Simulation summary

Compound & Space group & Case & Method & Remark & Result & experiment \\
\hline
triclinic C₂₂H₁₀Cl₄N₂ & P-1, triclinic & at 6 GPa & optB88-vdW & - & mean electron effective mass 1.11 m_e & - \\
trigonal VSn₃S₃Se₅ & P3m1, trigonal & - & rev-vdW-DF2 & - & net magnetic moment 0.1 μB/atom & - \\
monoclinic GaSr₂Te₄ & P2₁/m, monoclinic & - & r²SCAN & - & density of states within about 0.4 eV of the Fermi level 0.075 states/eV per atom & - \\
orthorhombic Ga₂Cu₃Ni₃ & Pmmm, orthorhombic & -3% biaxial strain in the (010) plane & PET-OMat-S (machine-learned potential) & - & energy relative to the unstrained cell 16.72 meV/atom; mean in-plane stress, positive in tension -8.055 GPa & - \\
triclinic C₁₆H₂₂O₈ & P-1, triclinic & - & rVV10 & without LO-TO splitting & highest zone-center phonon frequency 3084 cm-1 & - \\
tetragonal magnesium acetylide & P4₂/mnm, tetragonal & +1.5% biaxial strain in the (100) plane & r²SCAN & - & mean electron effective mass 0.43 m_e & - \\
PbHg3Te4 & Cm & - & PBEsol & - & density 7.318 g/cm³; mean distance to the nearest neighbour 2.862 Å; lattice constant a 13.36 Å; lattice constant b 9.612 Å; lattice constant c 4.663 Å; β of the conventional cell 90.35 ° & - \\
orthorhombic Sn₂Ba₃O₇ & Cmmm, orthorhombic & -2.4% biaxial strain in the (100) plane, other dimensions held & PBEsol & - & energy relative to the unstrained cell 10.35 meV/atom; mean in-plane stress, positive in tension -4.528 GPa & - \\
monoclinic Ta₂Se₃ & P2₁/m, monoclinic & - & WC & - & density of states within about 0.2 eV of the Fermi level 0.434 states/eV per atom & - \\
C14H12N2S4 & P-1 & at 2 GPa & r2SCAN+D4 & doubtful & mean electron effective mass 2.08 m_e & - \\
rhombohedral MgGaInO₄ & R3m, rhombohedral & - & MS2 & - & volume 12 Å³/atom & - \\
NiAs-type BaO & P63/mmc & at 16 GPa & LDA & - & mean electron effective mass 0.44 m_e & BaO (phase not stated) at ambient pressure: electron mass 0.59 m_e (600 K, Hall mobility) \\